Computed values

At the r2SCAN+rVV10 level, P42/nmc-phase ZrO2 whose cation sites are 3.12% Be and whose O sites are 1.56% vacant, the vacancies compensating the dopant (polar-phase (111) in-plane lattice, ε∥ = -2%, this phase in its lowest-energy epitaxial orientation, single quasirandom Zr31BeO63 supercell) shows a mean Bader charge of Be of 1.76 e, a mean Bader charge of Zr of 2.69 e and a mean Bader charge of O of -1.35 e.
At the r2SCAN+rVV10 level, tetragonal (P42/nmc) ZrO2 with Be on 3.12% of the cation sites and compensating vacancies on 1.56% of the O sites (stress-free, one quasi-random Zr31BeO63 cell) shows a mean Bader charge of Be of 1.77 e, a mean Bader charge of Zr of 2.69 e and a mean Bader charge of O of -1.35 e.
According to r2SCAN+rVV10, Be-doped monoclinic Hf0.5Zr0.5O2 (P21/c) with Be on 9.38% of cation sites and charge-compensating vacancies on 4.69% of O sites (cell and ions relaxed to zero stress, single Zr15Hf14Be3O61 SQS cell) has a mean Bader charge of Be of 1.76 e, a mean Bader charge of Hf of 2.71 e, a mean Bader charge of Zr of 2.68 e and a mean Bader charge of O of -1.37 e.
At the r2SCAN+rVV10 level, wurtzite BeO with Zn on 4.17% of the cation sites (stress-free, one quasi-random Be46Zn2O48 cell) shows a mean Bader charge of Be of 1.76 e, a mean Bader charge of Zn of 1.29 e and a mean Bader charge of O of -1.74 e.
According to r2SCAN+rVV10, P42/nmc-phase Hf0.5Zr0.5O2 whose cation sites are 3.12% Be and whose O sites are 1.56% vacant, the vacancies compensating the dopant (polar-phase (111) in-plane lattice, ε∥ = +2%, this phase in its lowest-energy epitaxial orientation, single quasirandom Zr16Hf15BeO63 supercell) (remark: the tetragonal cell is distorted, and is tetragonal only on average) has a mean Bader charge of Be of 1.76 e, a mean Bader charge of Hf of 2.73 e, a mean Bader charge of Zr of 2.69 e and a mean Bader charge of O of -1.36 e.
At the r2SCAN+rVV10 level, polar o-HfO2 with 3.12% of the cations replaced by Be and 1.56% of the O sites left vacant as compensation (cell and ions relaxed to zero stress, single Hf31BeO63 SQS cell) shows a mean Bader charge of Be of 1.76 e, a mean Bader charge of Hf of 2.73 e and a mean Bader charge of O of -1.37 e.
At the r2SCAN+rVV10 level, wurtzite BeO with Zn on 41.7% of the cation sites (stress-free, one quasi-random Be28Zn20O48 cell) shows a mean Bader charge of Be of 1.76 e, a mean Bader charge of Zn of 1.28 e and a mean Bader charge of O of -1.56 e.